First-principles data

formula & symmetry & method & remark & result \\
\hline
Ba2CdSe3 & Pnma & r2SCAN+rVV10 & - & elongation of the equilibrium shape 1.07; flatness of the equilibrium shape 1.049; share of the equilibrium shape on its main form of face 24 %; mean surface energy of the equilibrium shape 0.59 J/m²; formation energy of a 5 nm particle -1.722 eV per atom; sphericity of the equilibrium shape 0.93 \\
In5As3S3 & Cm & r2SCAN+rVV10 & - & volume 27.5 Å³/atom \\
(10-13) Ba3(BO3)As surface & P63/mmc & DFT-r2SCAN & may be polar & surface energy 0.71 J/m2 \\
HfNbB2 & Amm2 & DFT-r2SCAN & - & density 10.03 g/cm³; energy above competing phases 6 meV/atom; cohesive energy 7.13 eV/atom; states at Fermi level 0.33 per eV per atom \\